- ZnPd15Th4 [P4/mmm, #123], phosphorus in an interstitial position: DFT-r2SCAN single-atom phosphorus binding energy in the host 0.66 eV, effective volume of one added phosphorus atom 17.1 Å³, change in total cell magnetisation on addition of one phosphorus atom 0.00 μB
- Fe6CoSi [P4/mmm], interstitial P: DFT-r2SCAN single-atom phosphorus binding energy in the host -2.60 eV, effective volume of one added phosphorus atom 22.8 Å³, change in total cell magnetisation on addition of one phosphorus atom -0.14 μB